DFT results

## Pt3S2Se4 (space group Cm)
HSE06+D3(BJ) results
remark: doubtful: it includes the strain energy of another functional's geometry
formation energy from the elements: -0.46 eV atom⁻¹

## GaP$_3$ (space group R-3m)
optPBE-vdW results
formation energy from the elements: -0.09 eV atom⁻¹

## PbGeSi8 (space group R3m)
DFT-HSE06 results
remark: doubtful: it includes the strain energy of another functional's geometry
formation energy from the elements: 0.16 eV atom⁻¹

## In$_2$GaPAs$_2$ (space group Imm2)
PET-OMAD-S (machine-learned potential) results
formation energy from the elements: -0.23 eV atom⁻¹